bare Co(0001) surface, surface Co atom (bonded to 9 Co, and to Cl of the adsorbate; level with the adsorbate-free surface's top heavy atom; one of 3 alike) beside the adsorbed product of the step WCl5 → WCl4* + Cl*, coverage 1.19 per nm²
functional: PBEsol ΔSCF on r2SCAN+rVV10 geometries
remark: its lab check passed, but had no case like this; the program warned about the relaxation's electronic state; the product may have lower forms; about the mean of a spin-split line
core-level Co 2p3/2 binding-energy shift (relative to the substrate's own line): -0.23 eV